At the r²SCAN level, Mn15RuN16 [Im-3m] shows an E_form of -0.51 eV per atom.
At the HSE06+D3 level, triclinic (C₃AsN₃F₈)₃(C₃AsN₃IF₇) [P1, no. 1] shows an E_form of -1.24 eV per atom.
According to r²SCAN, Ag2S [Cmcm] has an E_form of -0.12 eV per atom. In experiments on Ag2S (α), the formation enthalpy is -32.6 kJ/mol (298.15 K).
According to PBEsol, orthorhombic Ta₃SiB₄ [Pmmm, no. 47] has an E_form of -0.61 eV per atom.
According to r²SCAN, LaY2Co [Pnma] has an E_form of -0.05 eV per atom.
At the PBEsol level, hexagonal Ti₃Nb₃Pb₂B [P6̄2m, no. 189] shows an E_form of -0.22 eV per atom.
At the r²SCAN+rVV10 level, triclinic CsNaAl₂Te₂S₂ [P1̄, no. 2] shows an E_form of -1.16 eV per atom.
According to r²SCAN+rVV10, monoclinic AgGa₁₁O₁₂F₁₂ [C2, no. 5] has an E_form of -2.30 eV per atom.
At the r²SCAN level, rhombohedral La₄Ni₁₃Br [R3̄m, no. 166] shows an E_form of -0.36 eV per atom.
At the r²SCAN level, hexagonal Mg₂CoNi₃ [P6₃/mmc, no. 194] shows an E_form of -0.12 eV per atom.
According to r²SCAN+rVV10, tetragonal La₃GeTe₂ [I4/mmm, no. 139] has an E_form of -1.61 eV per atom.
At the PBEsol level, Ir9Si10 [P21/m] shows an E_form of -0.63 eV per atom.
According to r²SCAN, Sc2TiO5 [C2/c] has an E_form of -3.65 eV per atom.
According to r²SCAN+U, orthorhombic Ba₂Sr₂NiFeMo₂O₁₂ [Pmmm, no. 47] has an E_form of -2.51 eV per atom.
According to r²SCAN, Sr8MgAl3Nb4O24 [P4/m] has an E_form of -3.20 eV per atom.
According to r²SCAN+U, Bi2Mg8O11 [P-1] has an E_form of -2.61 eV per atom.
At the r²SCAN level, Mn5GaN2 [Cmmm] shows an E_form of -0.43 eV per atom.
At the r²SCAN level, Ti5N6 [Cmmm] shows an E_form of -1.67 eV per atom.
At the r²SCAN level, orthorhombic PbTa₂S₄ [Pmc2₁, no. 26] shows an E_form of -1.10 eV per atom.
At the r²SCAN level, monoclinic LiMgZn₂GaO₅ [P2₁, no. 4] shows an E_form of -2.11 eV per atom.
According to r²SCAN+rVV10, monoclinic Y₂O₂(SO₄) [C2/c, no. 15] has an E_form of -3.02 eV per atom.
According to r²SCAN+U, triclinic Mg₄Ti₇O₁₃(BO₃) [P1, no. 1] has an E_form of -3.05 eV per atom.
According to r²SCAN, W3ZnC2N2 [P63/mmc] has an E_form of -0.30 eV per atom.
At the r²SCAN level, tetragonal K₃NaIr₈Zn₄Ge₈ [P4mm, no. 99] shows an E_form of -0.32 eV per atom.
At the r²SCAN level, tetragonal YPt₂B₂C [I4/mmm, no. 139] shows an E_form of -0.70 eV per atom.
At the r²SCAN level, monoclinic Ga₂AlTaSb₂O₁₂ [P2/c, no. 13] shows an E_form of -2.24 eV per atom.
According to r²SCAN, monoclinic LaScCCl₂ [P2₁/m, no. 11] has an E_form of -1.68 eV per atom.
According to r²SCAN, orthorhombic Ba₂MgAu₃ [Pmmn, no. 59] has an E_form of -0.74 eV per atom.
At the r²SCAN level, NiSi [I4/mmm] shows an E_form of -0.08 eV per atom. In experiments on NiSi (Pnma), the formation enthalpy is -20.6 kcal/mol (298 K).
According to r²SCAN, orthorhombic Ca₃La₂Ge₅ [Cmcm, no. 63] has an E_form of -0.81 eV per atom.
At the r²SCAN+rVV10 level, BeGaAsTe [Pmm2] shows an E_form of -0.39 eV per atom.
At the r²SCAN level, monoclinic Li₄NiHfO₆ [C2, no. 5] shows an E_form of -2.28 eV per atom.